compound  space group  theory  optical refractive index  optical anisotropy Δn  experimental value
Rb2Mo3O10  Pnma  r2SCAN, of the electrons alone, at long wavelengths  1.872  0.275  -
delta-LiAlO2  -  r2SCAN, of the electrons alone, at long wavelengths  1.732  0.010  LiAlO2 (orthorhombic, Pna21): refractive index 1.615 (at 589 nm, greatest principal value)
ordered Cs0.5Rb0.5O  Pmmn  r2SCAN, of the electrons alone, at long wavelengths  1.667  0.065  -
Rb2TiO3  P21/m  r2SCAN, of the electrons alone, at long wavelengths  1.768  0.042  -
KB2F7  C2  r2SCAN, of the electrons alone, at long wavelengths  1.304  0.018  -
LiSbS2  R-3  r2SCAN, of the electrons alone, at long wavelengths  2.689  0.373  -
NaBO2  R-3c  PBEsol, of the electrons alone, at long wavelengths  1.580  0.124  refractive index 1.461 (at 589 nm, least principal value)
beta-NaFeO2-type LiInS2  -  r2SCAN, of the electrons alone, at long wavelengths  2.142  0.043  refractive index 2.1841 (single crystal, at 650 nm, least principal value, as-grown)